{"compound": "PbHgF3", "space_group": "R3c", "method": "DFT-PBEsol", "density of states within about 0.2 eV of the Fermi level [states/eV per atom]": 0.553}
{"compound": "rocksalt zirconium(III) nitride", "space_group": "Fm-3m, cubic", "system": "under biaxial strain of +1.5% in the (001) plane", "method": "DFT (LDA)", "density of states within about 0.2 eV of the Fermi level [states/eV per atom]": 0.323, "mean Fermi velocity [10⁵ m/s]": 10.34, "energy relative to the unstrained cell [meV/atom]": 10.91, "mean in-plane stress, positive in tension [GPa]": 9.612}
{"compound": "MoHfN2", "space_group": "P-6m2, hexagonal", "system": "uniaxially strained by -1.6% along [1-100]", "method": "DFT-PBEsol", "density of states within about 0.2 eV of the Fermi level [states/eV per atom]": 0.425, "energy relative to the unstrained cell [meV/atom]": 1.609, "uniaxial stress, positive in tension [GPa]": -2.251}
{"compound": "BiTl2Rb", "space_group": "Fm-3m, cubic", "system": "at the lattice parameters of KTl2Bi", "method": "LAK", "density of states within about 0.2 eV of the Fermi level [states/eV per atom]": 0.154, "mean Fermi velocity [10⁵ m/s]": 4.887}
{"compound": "MoVTe4", "system": "isolated sheet, at the lattice parameters of WMoTe4", "method": "BLYP", "density of states within about 0.2 eV of the Fermi level [states/eV per atom]": 0.660}
{"compound": "TaWCN", "space_group": "R3m", "system": "+3% uniaxial strain along [0001], other dimensions held", "method": "DFT-PBEsol", "density of states within about 0.2 eV of the Fermi level [states/eV per atom]": 0.304, "mean Fermi velocity [10⁵ m/s]": 6.708, "energy relative to the unstrained cell [meV/atom]": 12.10, "uniaxial stress, positive in tension [GPa]": 11.90}
{"compound": "NaInO", "space_group": "P4/mmm, tetragonal", "system": "+1% equibiaxial strain in (001), other strain components zero", "method": "DFT-PBEsol", "density of states within about 0.2 eV of the Fermi level [states/eV per atom]": 0.223, "energy relative to the unstrained cell [meV/atom]": 0.743, "mean in-plane stress, positive in tension [GPa]": 0.924}
{"compound": "hcp Ru", "space_group": "P63/mmc", "system": "at 8 GPa", "method": "WC", "density of states within about 0.2 eV of the Fermi level [states/eV per atom]": 0.756, "mean Fermi velocity [10⁵ m/s]": 7.110}
{"compound": "Al4PSb3", "space_group": "Cmmm, orthorhombic", "method": "DFT-PBE", "density of states within about 0.2 eV of the Fermi level [states/eV per atom]": 0.489}
{"compound": "CoPtCu2", "space_group": "Cmmm", "method": "DFT-r2SCAN", "density of states within about 0.2 eV of the Fermi level [states/eV per atom]": 0.639, "mean Fermi velocity [10⁵ m/s]": 3.976, "spin polarisation near the Fermi level [%]": -55.45, "largest spin moment on one atom [μB]": 2.113}
{"compound": "TiVSi2", "space_group": "Pmmm", "method": "SCAN", "density of states within about 0.2 eV of the Fermi level [states/eV per atom]": 0.649, "mean Fermi velocity [10⁵ m/s]": 4.097}
{"compound": "CsCl-type lithium auride", "space_group": "Pm-3m, cubic", "method": "SCAN", "density of states within about 0.2 eV of the Fermi level [states/eV per atom]": 0.220}
{"compound": "Sn2Cd3Pt3", "space_group": "Pm, monoclinic", "method": "DFT-PBEsol", "density of states within about 0.2 eV of the Fermi level [states/eV per atom]": 0.324}
{"compound": "CuSe3", "space_group": "P4/mmm, tetragonal", "method": "DFT (LDA)", "remark": "doubtful", "density of states within about 0.2 eV of the Fermi level [states/eV per atom]": 0.349, "mean Fermi velocity [10⁵ m/s]": 11.94}
{"compound": "NiCrP2", "space_group": "P-3m1, trigonal", "method": "TPSS", "density of states within about 0.2 eV of the Fermi level [states/eV per atom]": 0.501, "mean Fermi velocity [10⁵ m/s]": 2.865}
{"compound": "Sb2Te3 (diantimony tritelluride)", "space_group": "Immm, orthorhombic", "method": "DFT-PBEsol", "density of states within about 0.2 eV of the Fermi level [states/eV per atom]": 0.655}